First-principles data

crystal	space group	system	functional	remark	direction-averaged hole mass mh (harmonic mean) [m_0]
Al1 Lu2 O6 Sc1	I4/m	-	r2SCAN meta-GGA	doubtful	1.378
NaKNb2O6	R3	-	GGA-PBE	doubtful	1.878
Mo1 Na2 O6 Ti1	R3	under biaxial strain of +3% in the (0001) plane, other dimensions fixed	DFT-LDA	doubtful	2.132
Ge1 N2 Sn1	Ima2	-	r2SCAN meta-GGA	-	0.584
cubic cesium antimonide	-	uniaxial strain ∥ [110]: -3%	GGA-PBE	doubtful	0.695
Hf1 O6 Pb2 Ti1	Fm-3m	uniaxial strain ∥ [110]: -1.2%	r2SCAN meta-GGA	doubtful	0.473
laurionite (HPbOCl)	-	-	DFT-LDA	doubtful	1.361
O6 Si2 Zr1	C222	under biaxial strain of +2.4% in the (001) plane, other dimensions fixed	DFT-LDA	doubtful	2.321